Simulation summary

- Ru(0001) with a quarter monolayer of atomic oxygen adsorbed at hcp hollows in a (2×2) arrangement, surface Ru atom (bonded to O and 9 Ru, and to Ru of the adsorbate; 1.1 Å below the adsorbate-free surface's top heavy atom; one of 2 alike) beside intact adsorbed (benzene)(1,3-cyclohexadiene)ruthenium, 0.99 nm⁻² coverage: r²SCAN ΔSCF on r²SCAN+rVV10 geometries (remark: its lab check passed, but had no case like this; partly dissociated, with a bond stretched by over 18%; at best metastable, as a reacted form is lower) BE(Ru 3d5/2) relative to the Fermi edge with single-line experimental calibration 280.06 eV, ΔEB(Ru 3d5/2) relative to the substrate line 0.06 eV, Ru 3d5/2 core-level shift excluding final-state screening, relative to the same line of the substrate 0.12 eV, final-state component of the Ru 3d5/2 CLS (referenced to the substrate line) -0.06 eV